Computed values

Within r2SCAN+rVV10, a freestanding Hf0.5Zr0.5O2 membrane with (011) faces and 6 cation layers, derived from the polar oIII polymorph (Pca2_1) (polar c axis, layer-by-layer Hf/Zr ordering, coverage of 3 H2O on each face with 1 H⁺ relocated from the positive to the negative face, both per 37 Å²) (remark: not checked against measurements) is found to have a mean Bader charge of the cations in cation layer 1 from the face the polarization points toward of 2.67 e, a mean Bader charge of the cations in cation layer 2 from the face the polarization points toward of 2.68 e, a mean Bader charge of the cations in cation layer 3 from the face the polarization points toward of 2.67 e, a mean Bader charge of the cations in cation layer 4 from the face the polarization points toward of 2.67 e, a mean Bader charge of the cations in cation layer 5 from the face the polarization points toward of 2.68 e and a mean Bader charge of the cations in cation layer 6 from the face the polarization points toward of 2.66 e.
Within harmonic transition-state theory on rev-vdW-DF2, Si(CH3)2(OC(CH3)(CHC(CH3)(O)))* → Si(CH3)(OC(CH3)(CHC(CH3)(O)))* + CH3* on the Mo(110) surface (remark: this method missed its lab check on barriers) is found to have a log10(k_1/s⁻¹), forward step, T = 200 °C of 8.3, a log10(k_1/s⁻¹), forward step, T = 300 °C of 9.1, a log10(k_1/s⁻¹), forward step, T = 400 °C of 9.7 and a log10 of the site-normalized backward rate constant in s⁻¹ at unit coverages, 300 °C of 4.9.
The reaction O-H* + Mo(NMe2)4 → O-Mo(NMe2)3* + HNMe2 (Mo(NMe2)4 = tetrakis(dimethylamido)molybdenum) on hydroxylated m-ZrO2(-111) slab carrying 4.5 bridging OH per nm² (supercell area of 1.33 nm²) was studied in optB88-vdW//r2SCAN+rVV10 (remark: not checked against measurements; its electronic state is in doubt; the gaseous product is hardly bound there), where its reaction energy to the adsorbed products, relative to the separated reactants equals -0.97 eV.
Cl atom elimination from SeCl4 upon gas-phase electron capture to leave the SeCl3⁻ anion was studied in PBE0-D3(BJ)//ωB97X-D3(BJ) (remark: not checked against measurements), where its 0 K thermochemical limit for the reaction equals -1.94 eV.